Simulation summary

Task: estimate the DD-RSH-CAM result for C20H14N2S6 [P21/c] (at p = 3 GPa).
Answer: computed bandgap 1.90 eV

Task: estimate the rev-vdW-DF2 result for NbZrHf2S8 [P3m1] (-0.8% uniaxial strain parallel to [1-100]).
Answer: computed bandgap 0.00 eV

Q: What does LDA give for Pt2SnHfS8 [P2/m] (+2% biaxial strain in (001), no Poisson relaxation)?
A: The computed bandgap is 0.00 eV.

Q: What does HSE06 give for Ga2Pt3 [P-3m1]?
A: The computed bandgap is 0.00 eV.

Q: What does r2SCAN+SOC give for TiMo3W2PtCu [Pm]?
A: The computed bandgap is 0.00 eV.

Experimentally, unstrained CaTiO3 (perovskite, Pnma) has a band gap of 3.5 eV (approximate).
Q: What does GW (G0W0@r2SCAN) give for tetragonal CaTiO3 [I4/mcm] (+0.8% uniaxial strain along [100])?
A: The computed bandgap is 3.93 eV.

Q: What does PBEsol give for RhIr3CaSr [R-3m] (R-3m atomic arrangement with 25% mixed pairs)?
A: The computed bandgap is 0.00 eV.

Task: estimate the PBEsol result for ZnAu2GeS4 [Pmn21].
Answer: computed bandgap 0.68 eV

Task: estimate the HSEsol result for K2TeBr4I2 [C2/m] (-3% biaxial strain in the (010) plane, other dimensions held).
Answer: computed bandgap 2.31 eV

Q: What does HSE06+D3(BJ) give for Pt2TiSe3Te3 [P31m]?
A: The computed bandgap is 0.42 eV.

Q: What does HSE06 give for Bi8O8Te3S [P4/mmm] (remark: doubtful)?
A: The computed bandgap is 0.28 eV.

Task: estimate the DD-r2SCANH result for Zr4N2O5 [I4cm] ((110)-plane biaxial strain: -2%).
Answer: computed bandgap 3.92 eV